Calculated properties

ScCo4Si (space group P-6m2), -2.4% biaxial strain in the (0001) plane / GGA-PBE / lattice constant a: 4.771 Å / lattice constant c: 3.859 Å / density: 6.741 g/cm³ / mean distance to the nearest neighbour: 2.434 Å / shortest distance from Co to its first shell of neighbours: 2.370 Å / longest distance from Co to its first shell of neighbours: 2.387 Å
B₂CSiZn (space group Pmn2₁), under uniaxial strain of -1.2% in the [100] direction / GGA-PBEsol / lattice constant a: 2.845 Å / lattice constant b: 10.93 Å / lattice constant c: 3.958 Å / density: 3.429 g/cm³ / mean distance to the nearest neighbour: 1.841 Å / shortest distance from Si to its first shell of neighbours: 2.065 Å
Zn3SiO5 (space group P4/nmm), +0.5% biaxial strain in the (001) plane / GGA-PBE / lattice constant a: 6.498 Å / lattice constant c: 4.712 Å / density: 5.077 g/cm³ / mean distance to the nearest neighbour: 1.813 Å / shortest distance from Zn to its first shell of neighbours: 1.914 Å / longest distance from Zn to its first shell of neighbours: 2.396 Å
BaSr<sub>2</sub>Ti<sub>3</sub>O<sub>9</sub> (space group P-3m1) / r2SCAN meta-GGA / lattice constant a: 5.577 Å / lattice constant c: 6.824 Å / density: 5.421 g/cm³ / mean distance to the nearest neighbour: 2.129 Å
Cd3Cu3P4 (space group P-42m), at 2 GPa / GGA-PBE / lattice constant a: 5.811 Å / lattice constant c: 5.708 Å / density: 5.615 g/cm³ / mean distance to the nearest neighbour: 2.443 Å / shortest distance from Cu to its first shell of neighbours: 2.339 Å / longest distance from Cu to its first shell of neighbours: 2.348 Å
PbGe<sub>3</sub>Si<sub>2</sub>N<sub>8</sub> (space group Pm), -1.2% uniaxial strain along [010] / GGA-PBE / lattice constant a: 8.015 Å / lattice constant b: 3.070 Å / lattice constant c: 8.167 Å / density: 5.552 g/cm³ / mean distance to the nearest neighbour: 1.814 Å / shortest distance from Pb to its first shell of neighbours: 2.088 Å
Co<sub>3</sub>Ni<sub>3</sub>Cd<sub>2</sub>N<sub>2</sub> (space group Pmmm), +3% uniaxial strain along [100] / GGA-PBEsol / lattice constant a: 3.843 Å / lattice constant b: 3.761 Å / lattice constant c: 7.631 Å / density: 9.118 g/cm³ / mean distance to the nearest neighbour: 2.053 Å / shortest distance from N to its first shell of neighbours: 1.881 Å
WMoRu<sub>2</sub>Co<sub>4</sub> (space group Amm2), +3% biaxial strain in the (001) plane / GGA-PBEsol / lattice constant a: 4.263 Å / lattice constant b: 5.337 Å / lattice constant c: 8.800 Å / density: 11.91 g/cm³ / mean distance to the nearest neighbour: 2.511 Å / shortest distance from Co to its first shell of neighbours: 2.499 Å
Zn<sub>4</sub>SbB<sub>3</sub>O<sub>10</sub> (space group Cm) / GGA-PBE / lattice constant a: 8.001 Å / lattice constant b: 16.38 Å / lattice constant c: 3.405 Å / density: 4.436 g/cm³ / mean distance to the nearest neighbour: 1.584 Å / β of the conventional cell: 105.1 °
PtNi<sub>3</sub>Ge<sub>2</sub>Si<sub>2</sub> (space group Pm) / GGA-PBEsol / lattice constant a: 5.321 Å / lattice constant b: 3.442 Å / lattice constant c: 11.59 Å / density: 8.957 g/cm³ / mean distance to the nearest neighbour: 2.329 Å / β of the conventional cell: 90.14 °
Cs<sub>4</sub>Ge<sub>3</sub>S<sub>3</sub> (space group Fmm2), at 1.5 GPa / r2SCAN meta-GGA / lattice constant a: 8.814 Å / lattice constant b: 10.16 Å / lattice constant c: 15.27 Å / density: 4.107 g/cm³ / mean distance to the nearest neighbour: 2.783 Å / shortest distance from S to its first shell of neighbours: 2.206 Å
TiHfCN (space group R3m) / GGA-PBEsol / lattice constant a: 3.125 Å / lattice constant c: 15.24 Å / density: 9.757 g/cm³ / mean distance to the nearest neighbour: 2.186 Å
RbW<sub>2</sub>O<sub>6</sub> (space group Fd-3m) / DFT-LDA / lattice constant a: 10.24 Å / density: 6.797 g/cm³ / mean distance to the nearest neighbour: 2.060 Å / shortest distance from O to its first shell of neighbours: 1.916 Å / longest distance from O to its first shell of neighbours: 1.916 Å
HgFe2As4O14 (space group P-1) / PBE+U / lattice constant a: 5.129 Å / lattice constant b: 7.244 Å / lattice constant c: 8.384 Å
B2 CoAl (space group Pm-3m) / GGA-PBE / lattice constant a: 2.851 Å / density: 6.157 g/cm³ / mean distance to the nearest neighbour: 2.469 Å / shortest distance from Co to its first shell of neighbours: 2.469 Å / longest distance from Co to its first shell of neighbours: 2.469 Å; vs experiment: a = 2.862 Å (CsCl type), density = 6.14 g/cm³ (B2, from lattice parameters)
Hf2ZrS3Se3 (space group P3m1), +1.5% biaxial strain in the (0001) plane / r²SCAN+D3(BJ) / lattice constant a: 3.751 Å / lattice constant c: 17.96 Å / density: 5.930 g/cm³ / mean distance to the nearest neighbour: 2.613 Å / shortest distance from Hf to its first shell of neighbours: 2.551 Å / longest distance from Hf to its first shell of neighbours: 2.676 Å
Ta<sub>4</sub>WC<sub>5</sub> (space group I4/m) / GGA-PBE / lattice constant a: 7.046 Å / lattice constant c: 4.453 Å / density: 14.54 g/cm³ / mean distance to the nearest neighbour: 2.210 Å / shortest distance from Ta to its first shell of neighbours: 2.205 Å / longest distance from Ta to its first shell of neighbours: 2.243 Å
PtSi (space group Pm-3m), at 1.5 GPa / GGA-PBEsol / lattice constant a: 3.041 Å / density: 13.18 g/cm³ / mean distance to the nearest neighbour: 2.634 Å / mean distance from the Pt site to its 8 nearest neighbours: 2.634 Å; vs experiment: PtSi (MnP type, Pnma) at ambient pressure: density = 12.394 g/cm³ (X-ray density)
LuNiGa (space group Pnma) / GGA-PBE / lattice constant a: 6.674 Å / lattice constant b: 4.221 Å / lattice constant c: 7.298 Å
Ge3N2P2 (space group Pm) / GGA-PBE / lattice constant a: 7.889 Å / lattice constant b: 3.273 Å / lattice constant c: 9.238 Å / density: 4.437 g/cm³ / mean distance to the nearest neighbour: 2.032 Å / β of the conventional cell: 105.0 °
Ti<sub>2</sub>Sn<sub>2</sub>S<sub>7</sub>Se (space group P3m1), -1.6% uniaxial strain along [1-100] / PBE+D3(BJ) / lattice constant a: 3.501 Å / lattice constant c: 23.25 Å / density: 4.241 g/cm³ / mean distance to the nearest neighbour: 2.490 Å / shortest distance from Ti to its first shell of neighbours: 2.409 Å / longest distance from Ti to its first shell of neighbours: 2.594 Å
Sr2GdIrO6 (space group R-3) / PBE+U / lattice constant a: 5.947 Å / lattice constant c: 14.14 Å
Co<sub>2</sub>AgCu<sub>2</sub> (space group R-3m), +1.2% biaxial strain in the (0001) plane / GGA-PBE / lattice constant a: 2.663 Å / lattice constant c: 31.82 Å / density: 8.992 g/cm³ / mean distance to the nearest neighbour: 2.524 Å / shortest distance from Cu to its first shell of neighbours: 2.561 Å / longest distance from Cu to its first shell of neighbours: 2.786 Å
Co<sub>2</sub>PtNiSi<sub>4</sub> (space group Pm) / GGA-PBEsol / lattice constant a: 5.170 Å / lattice constant b: 3.312 Å / lattice constant c: 5.790 Å / density: 8.107 g/cm³ / mean distance to the nearest neighbour: 2.284 Å / β of the conventional cell: 90.23 °